According to HSE, Ca on Zr's site next to Si on Zr's site in monoclinic ZrO2 (P21/c) (charge -1, spin 1/2, about C1 symmetry, nucleus: O with 1 O at 2.13 Å and 3 Zr at 2.18 to 2.26 Å, with the most spin) (remark: this charge is never the stable one) has an atomic p spin population ρ_p (PAW sphere) of 0.550 electrons.

At the HSE level, Li_i–Be_Ga in monoclinic Ga2O3 (charge +1, spin 1/2, on the Ga site with 4 O at a mean 1.84 Å, about Cs symmetry, nucleus: O with 1 Li at 1.97 Å and 2 Ga at 2.07 to 2.08 Å, with the most spin) shows an atomic p spin population ρ_p (PAW sphere) of 0.681 electrons.

According to HSE, Si_As–O_As in cubic GaAs (charge -1, spin 1/2, about C1 symmetry, nucleus: O with 3 Ga at 1.98 to 2.04 Å, part of the defect, 3.05 Å from the atom with the most spin) (remark: this charge is never the stable one) has an atomic p spin population ρ_p (PAW sphere) of 0.028 electrons.

At the HSE level, H_i–Zn_Al in wurtzite AlN (P63mc) (charge +1, spin 1/2, about Cs symmetry, nucleus: N with 4 Al at 1.89 to 1.91 Å, 2.98 Å from the atom with the most spin, mean of 2 alike) shows an atomic p spin population ρ_p (PAW sphere) of 0.035 electrons.

According to HSE, the point defect Os_Ga in InGaZnO4 (P2/m) (Ga and Zn ordered in rows, charge 0, spin 3/2, about Cs symmetry, nucleus: O with 2 Ga at 1.87 to 2.14 Å and 2 Zn at 1.98 Å, 3.63 Å from the atom with the most spin) has an atomic p spin population ρ_p (PAW sphere) of 0.010 electrons.

According to HSE, v_Hf–S_O in monoclinic HfO2 (charge -1, spin 1/2, on the O site with 3 Hf at a mean 2.08 Å, about C1 symmetry, nucleus: O with 3 Hf at 2.05 to 2.10 Å, 2.76 Å from the atom with the most spin) (remark: this charge is never the stable one) has an atomic p spin population ρ_p (PAW sphere) of 0.008 electrons.

According to HSE, Si_Hf–F_O in zircon-type HfSiO4 (charge 0, spin 1/2, about C1 symmetry, nucleus: O with 2 Si at 1.66 to 1.70 Å and 1 Hf at 2.30 Å, 1.7 Å from the atom with the most spin) has an atomic p spin population ρ_p (PAW sphere) of 0.032 electrons.

At the HSE level, Si_Ge–Al_Ge in tetragonal GeO2 (charge 0, spin 1/2, about Cs symmetry, nucleus: O with 2 Ge at 1.85 to 1.87 Å and 1 Al at 1.91 Å, 2.7 Å from the atom with the most spin, mean of 2 alike) shows an atomic p spin population ρ_p (PAW sphere) of 0.023 electrons.

At the HSE level, the point defect Os_Zn in wurtzite ZnO (P63mc) (charge +3, spin 1/2, about Cs symmetry, nucleus: O with 1 Os at 2.02 Å and 3 Zn at 2.06 to 2.08 Å, 2.02 Å from the atom with the most spin) shows an atomic p spin population ρ_p (PAW sphere) of 0.037 electrons.

According to HSE, Cl_O–Ca_Al in α-Al2O3 (charge +2, spin 1, about C1 symmetry, nucleus: O with 3 Al at 1.88 to 1.95 Å, 1 O at 2.13 Å and 1 Ca at 2.18 Å, 5.85 Å from the atom with the most spin) has an atomic p spin population ρ_p (PAW sphere) of 0.383 electrons.

According to HSE, the point defect W_Sn in tetragonal rutile SnO2 (charge +1, spin 1/2, about D2h symmetry, nucleus: O with 3 Sn at 2.06 to 2.08 Å, 3.8 Å from the atom with the most spin, mean of 4 alike) (remark: sensitive to the k-mesh) has an atomic p spin population ρ_p (PAW sphere) of 0.006 electrons.

At the HSE level, Si_B–C_N in cubic BN (charge +1, spin 1/2, about C3v symmetry, nucleus: N with 3 B at 1.57 Å and 1 Si at 1.69 Å, 2.81 Å from the atom with the most spin, mean of 3 alike) (remark: probably depends on the cell's size) shows an atomic p spin population ρ_p (PAW sphere) of 0.021 electrons.

At the HSE level, Li on Mg's site next to a vacancy of Mg in MgO (Fm-3m) (charge -1, spin 1, about C2v symmetry, nucleus: O with 6 Mg at 2.09 to 2.15 Å, 2.89 Å from the atom with the most spin, mean of 2 alike) shows an atomic p spin population ρ_p (PAW sphere) of 0.034 electrons.

According to HSE, the point defect Ni_Ti in tetragonal SrTiO3 (I4/mcm) (charge -1, spin 1/2, about C1 symmetry, nucleus: O with 1 Ti at 1.91 Å, 1 Ni at 1.94 Å and 4 Sr at 2.66 to 2.79 Å, 1.94 Å from the atom with the most spin) (remark: some of the distortion may be the host's own) has an atomic p spin population ρ_p (PAW sphere) of -0.013 electrons.

At the HSE level, Ge on Si's site next to interstitial K in alpha-quartz SiO2 (P3221) (charge 0, spin 1/2, about C1 symmetry, nucleus: O with 1 Si at 1.60 Å, 1 Ge at 1.86 Å and 1 K at 2.46 Å, 1.86 Å from the atom with the most spin) (remark: this charge is never the stable one) shows an atomic p spin population ρ_p (PAW sphere) of 0.030 electrons.

According to HSE, the point defect Re_Si in β-Si3N4 (charge 0, spin 1/2, about Cs symmetry, nucleus: N with 2 Si at 1.70 to 1.72 Å and 1 Re at 1.89 Å, 1.89 Å from the atom with the most spin) has an atomic p spin population ρ_p (PAW sphere) of -0.010 electrons.

According to HSE, F_i–Al_Ga in wurtzite GaN (P63mc) (charge 0, spin 1/2, about Cs symmetry, nucleus: N with 4 Ga at 1.93 to 1.97 Å, 2.69 Å from the atom with the most spin) (remark: this charge is never the stable one) has an atomic p spin population ρ_p (PAW sphere) of 0.057 electrons.

At the HSE level, H_i–Al_Ti in rutile (TiO2) (charge +1, spin 1/2, about C1 symmetry, nucleus: O with 2 Ti at 1.86 to 2.06 Å and 1 Al at 1.90 Å, 2.66 Å from the atom with the most spin) shows an atomic p spin population ρ_p (PAW sphere) of 0.026 electrons.

According to HSE, N_O–Mg_In in cubic In2O3 (charge +1, spin 1/2, on the In site with 6 O at a mean 2.19 Å, about C1 symmetry, nucleus: O with 1 N at 1.37 Å and 1 Mg at 2.12 Å, 1.37 Å from the atom with the most spin) has an atomic p spin population ρ_p (PAW sphere) of 0.189 electrons.

According to HSE, F on O's site next to Ti on Hf's site in HfZrO4 (Pc) (polar orthorhombic phase, Hf and Zr in alternate (001) planes, charge +2, spin 1/2, on the O site with 1 Hf and 2 Zr at a mean 2.11 Å, about C1 symmetry, nucleus: O with 1 Ti at 1.88 Å, 1 Zr at 2.28 Å and 1 Hf at 2.53 Å, 2.22 Å from the atom with the most spin) has an atomic p spin population ρ_p (PAW sphere) of 0.343 electrons.

At the HSE level, a Mn dopant on an Y site in C-type Y2O3 (charge -1, spin 5/2, on the Y site with 6 O at a mean 2.28 Å, about S6 symmetry, nucleus: O with 3 Y at 2.22 to 2.29 Å and 1 Mn at 2.30 Å, 2.3 Å from the atom with the most spin, mean of 6 alike) shows an atomic p spin population ρ_p (PAW sphere) of 0.020 electrons.